Simulation summary

Q: What does PBEsol give for Sc-doped wurtzite AlN with Sc on 45.8% of cation sites (no applied stress, one SQS realization with cell contents Al26Sc22N48) (remark: the same calculation in r2SCAN+rVV10 missed its lab check; functionals disagree widely)?
A: The kt² is 47.9 %.

Task: estimate the LAK on r²SCAN geometries result for an In atom (bonded to 5 O; to 6 O without the defect; 2.34 Å from the defect) at an O vacancy (charge 0; the missing O was bonded to 3 In and 1 Zn; nearest metals In at 1.5 Å, Zn at 1.8 Å, In at 2.3 Å, In at 2.9 Å and Zn at 3.3 Å) in a-In–Ga–Zn–O with cation ratio In:Ga:Zn = 5:1:6 (remark: such values missed their lab check, which had only other elements; a learned potential made the glass).
Answer: C_Q(¹¹⁵In) 253 MHz

Task: estimate the r²SCAN+rVV10 result for bis(ethylcyclopentadienyl)ruthenium adsorbed on a full inhibitor layer of 1,3-dimethylimidazol-2-ylidene (bound by IMe → C5H7N2* + ½ H2; 3.4 per nm²) on bare Cu(111) (1.48 nm² cell).
Answer: shortest Ru–H distance between the molecule and an inhibitor (Ru in the molecule, H in the inhibitor) 3.07 Å, height of the precursor Ru atom above the topmost heavy atom of the undisturbed layer 2.7 Å and net Bader charge of the adsorbed molecule -0.01 e

Task: estimate the LAK on r²SCAN geometries result for a Ga atom (neighbours O at 1.80, 1.83, 1.86 and 1.87 Å; nearest metal Zn at 2.92 Å; 2.41 Å from the defect) at interstitial H (charge +1; as a hydroxyl; nearest metals Ga at 2.4 Å, In at 2.7 Å, Ga at 2.8 Å, Zn at 2.9 Å and Ga at 2.9 Å) in low-density amorphous structure of InGaZnO4 at 5.53 grams per cubic centimetre (remark: such values missed their lab check; a learned potential made the glass).
Answer: C_Q(⁷¹Ga) -16.5 MHz and electric field gradient asymmetry parameter 0.87

Q: What does RPBE//rev-vdW-DF2 give for an adlayer of atomic O on Al-terminated Al3Ta(110) (1.4 nm² cell) (remark: not checked against measurements; lies above a mixture of thinner and denser layers in rev-vdW-DF2)?
A: The mean reaction energy per adsorbate for forming the adlayer from O2(g), at 4.3 nm⁻² is -3.54 eV, the mean reaction energy per adsorbate for forming the adlayer from O2(g), at 8.6 nm⁻² is -3.50 eV and the mean reaction energy per adsorbate for forming the adlayer from O2(g), at 10.8 nm⁻² is -3.51 eV.

Task: estimate the ωB97X-D3(BJ) result for the gas-phase silylation CoCp2 + SiH4 → Co(SiH3)Cp + CpH.
Answer: r_Co–Si (new bond in product 1) 2.38 Å, MBO(Co–Si) for the new bond in the first product 0.96, Hirshfeld charge q(Co) in the first product 0.26 e, distance between the newly bonded H and C atoms in the second product 1.11 Å and H–C Mayer bond order in the second product (new bond) 0.92

Task: estimate the r2SCAN result for fcc iridium [#225] (remark: not checked against measurements).
Answer: closed electron pocket share of the Fermi surface area 81 % and Sh,closed/SFS (area ratio, closed hole pockets to total Fermi surface) 19 %

Q: What does HISS give for a sulfur-for-nitrogen substitution in beta-silicon nitride (3-coordinate N site, mean N–Si bond length 1.74 Å, spin-only moments 1 μB (charge -2) and 0 μB (charge -3), charge -2 in a higher-lying local minimum) (remark: it has rearranged away from the named sites; one charge is never the lowest (negative U); such values missed their lab check)?
A: The vertical PL energy, conduction band electron captured by the defect at q = -2 is 0.34 eV, the vertical photoionisation energy for electron release from charge state -3 is 3.18 eV, the vertical PL energy, valence band hole captured by the defect at q = -3 is 3.44 eV and the vertical optical ionization energy, hole to the valence band, initial charge state -2 is 6.28 eV.

Q: What does ωB97M-V//ωB97X-D3(BJ) give for dissociative electron capture by gaseous C2F5I to give C2F5 + I⁻ (parent molecule: pentafluoroiodoethane) (remark: not checked against measurements)?
A: The thermodynamic threshold energy at 0 K is -0.74 eV.

Q: What does B2GP-PLYP-D3(BJ)//ωB97X-D3(BJ) give for the gas-phase dissociative ionization e⁻ + InMe3(NH3) → InMe2(NH3) + CH3⁺ + 2 e⁻ (remark: not checked against measurements)?
A: The thermodynamic threshold energy at 0 K is 12.55 eV.

Q: What does ωB97M-V/C-PCM//B3LYP-D4 give for Si-C bond breaking in the Si(OH)3-CH2Si(OH)3 model cluster for SiC or SiCO (etch species: OH⁻, solvent: water) (3 extra explicit H2O, [etchant] = 1 M, associative pathway) (remark: this method missed its lab check)?
A: The G(reactant complex) − G(separated reactants) at 25 °C is -14.2 kJ mol⁻¹, the G_rel of the Si–O bond-forming, H-transfer transition state TS1 (25 °C, zero at separated reactants) is 28.8 kJ mol⁻¹, the free energy of the adduct intermediate relative to the isolated reactants at 25 °C is 13.2 kJ mol⁻¹, the Gibbs free energy of TS2 (Si–C bond cleavage with H transfer) relative to the separated reactants at 25 °C is 81.8 kJ mol⁻¹ and the G(product complex) − G(separated reactants) at 25 °C is -110.5 kJ mol⁻¹.

Task: estimate the ωB97M-V/SMD//B3LYP-D4 result for Si–H cleavage of Si(OH)3-H by F⁻ (in water) (3 extra explicit H2O, [etchant] = 1 M, associative pathway) (remark: this method missed its lab check).
Answer: G(reactant complex) − G(separated reactants) at 25 °C 11.4 kJ mol⁻¹, first transition-state free energy referenced to the reactants at infinite separation (silicon–fluorine bond formation, 25 °C) 35.0 kJ mol⁻¹, relative Gibbs energy of intermediate 1 (adduct, 25 °C, separated reactants = 0) 28.5 kJ mol⁻¹, ΔG‡(TS2) with respect to the separated reactants for Si–H bond scission at 25 °C 73.9 kJ mol⁻¹, free energy of intermediate 2, with the bond cleaved and a new group on the centre, relative to the isolated reactants at 25 °C 50.1 kJ mol⁻¹ and G(product complex) − G(separated reactants) at 25 °C -59.4 kJ mol⁻¹

Q: What does ωB97M-V/SMD//B3LYP-D4 give for the aqueous reaction H2O + H10N6OSi4 (SMILES O[Si]12N[SiH]3N[SiH](N[SiH](N3)N1)N2) → H12N6O2Si4 (SMILES N[SiH]1N[SiH]2N[SiH](N1)N[Si](O)(O)N2) (un-ionized molecules at 1 M in pure water, without explicit solvation) (remark: checked against only a few measurements)?
A: The Gibbs free energy of reaction at 25 °C is -84.5 kJ mol⁻¹ and the electronic reaction energy is -116.7 kJ mol⁻¹.

Task: estimate the r²SCAN on r²SCAN+rVV10 geometries result for a C atom (in C4H11NSi; bonded to 2 H and Si) of the adsorbed product of the step O-SiMe2(NMe2)* + H → O-SiMe(NMe2)(CH2)* + H2 (earlier: SiMe2(NMe2)2 binds at O-H and loses NMe2 as HNMe2) on hydroxylated α-cristobalite SiO2(101) (single silanols, 4.9 OH/nm²) (surface concentration Γ = 0.61 nm⁻²) (remark: the product may have lower forms; less sure, as electrons probably drifted into a level that the hole pulls down).
Answer: net Bader charge of the core-ionized carbon atom, core-hole charge included -1.17 e, C local spin moment in the core-ionized state 0.51 μ_B and core-hole-induced increase in the adsorbate's Bader electron count (overestimates CT) 0.16

Q: What does r²SCAN ΔSCF on r²SCAN+rVV10 geometries give for a Cl atom (bonded to Si, and to Al of the surface; one of 2 alike) of intact adsorbed SiH2Cl2 on pristine Al(111) (surface concentration Γ = 0.91 nm⁻²) (remark: not checked against measurements; partly dissociated, with a bond stretched by over 18%; at best metastable, as a reacted form is lower)?
A: The ΔEB(Cl 2p3/2) relative to Si-bonded Cl in SiH2Cl2 gas with the surface's pre-adsorption work function added is -3.54 eV, the Cl 2p3/2 BE shift, initial-state part (adsorbate-free surface WF added, reference: Cl bonded to Si in gas-phase SiH2Cl2) is -0.54 eV and the core-hole screening part of the Cl 2p3/2 CLS relative to Cl bonded to Si in an isolated SiH2Cl2 molecule, with the pre-adsorption surface work function added to the binding energy is -3.00 eV.

Q: What does LAK on r²SCAN geometries give for a Zn atom (bonded to 4 O at 1.93 to 2.20 Å) in gallium zinc oxide (amorphous, 1 Ga per 2 Zn) (pristine structure from quench run 2) (remark: such values missed their lab check; a learned potential made the glass)?
A: The ⁶⁷Zn quadrupolar coupling constant C_Q is 30.6 MHz.